We ran r²SCAN on orthorhombic La-Mg-Au-Al compound La3Mg2Au3Al (space group Amm2) and found that its C11 is 98.6 GPa, its C12 is 61.9 GPa, its C13 is 63.5 GPa, its C22 is 88.6 GPa, its C23 is 43.2 GPa and its C33 is 89.8 GPa.